DFT results

BEEF-vdW on rev-vdW-DF2 geometries run on bare Al(111), ordered monolayer of the phosphonic acid C6H6F9O3P (R-PO(OH)2 → RPO3H* + ½ H2, R = 1H,1H,2H,2H-perfluorohexyl), 2.42 molecules per nm², 1 per cell (remark: not checked against measurements; a thicker slab binds a little more weakly) finished: monolayer formation energy per molecule from the uncoated substrate and the vapor (negative values favorable) = -2.71 eV
r²SCAN+rVV10 on rev-vdW-DF2 geometries run on pristine Pt(111), ordered monolayer of the alkyne C14H26 (R-C≡CH → RCC* + ½ H2, R = dodecyl), 5 molecules per nm², 1 per cell (remark: not checked against measurements) finished: monolayer formation energy per molecule from the uncoated substrate and the vapor (negative values favorable) = -2.46 eV, Φ_bare = 5.84 eV
optB88-vdW on rev-vdW-DF2 geometries run on pristine Ir(111), ordered monolayer of the phosphonic acid C6H6F9O3P (R-PO(OH)2 → RPO3H* + ½ H2, R = 1H,1H,2H,2H-perfluorohexyl), 2.62 molecules per nm², 1 per cell (remark: not checked against measurements; a thicker slab probably binds a little more strongly) finished: monolayer formation energy per molecule from the uncoated substrate and the vapor (negative values favorable) = -1.85 eV
r²SCAN+rVV10 on rev-vdW-DF2 geometries run on pristine W(110), ordered monolayer of the carboxylic acid C12H25NO2 (R-COOH → RCOO* + ½ H2, R = 11-aminoundecyl), 4.72 molecules per nm², 1 per cell (remark: not checked against measurements; a carboxylate has bent over, and binds through its carbon too) finished: monolayer formation energy per molecule from the uncoated substrate and the vapor (negative values favorable) = -3.34 eV
optB88-vdW on rev-vdW-DF2 geometries run on bare Ta(110), ordered monolayer of the thiol C6H5F9S (R-SH → RS* + ½ H2, R = 1H,1H,2H,2H-perfluorohexyl), 3.72 molecules per nm², 2 per cell (remark: not checked against measurements) finished: monolayer formation energy per molecule from the uncoated substrate and the vapor (negative values favorable) = -3.38 eV
optB88-vdW on rev-vdW-DF2 geometries run on pristine Ag(111), ordered monolayer of the phosphonic acid C6H6F9O3P (R-PO(OH)2 → RPO3H* + ½ H2, R = 1H,1H,2H,2H-perfluorohexyl), 2.32 molecules per nm², 1 per cell (remark: not checked against measurements) finished: monolayer formation energy per molecule from the uncoated substrate and the vapor (negative values favorable) = -1.80 eV
rev-vdW-DF2 run on pristine Cu(100), ordered monolayer of C6H6O (R-OH → RO* + ½ H2, R = phenyl), 4.51 molecules per nm², 2 per cell (remark: not checked against measurements) finished: monolayer formation energy per molecule from the uncoated substrate and the vapor (negative values favorable) = -0.75 eV, energy change per unit area on reaction of the gas with the uncoated surface (negative if energy is released) = -3.4 eV/nm², Φ_bare = 4.81 eV
r²SCAN+rVV10 on rev-vdW-DF2 geometries run on unmodified GaN (10-10) surface, ordered monolayer of the carboxylic acid C7HF5O2 (R-COOH → RCOO* + H*, R = pentafluorophenyl, H* on a surface anion), 3.04 molecules per nm², 1 per cell (remark: not checked against measurements) finished: monolayer formation energy per molecule from the uncoated substrate and the vapor (negative values favorable) = -4.19 eV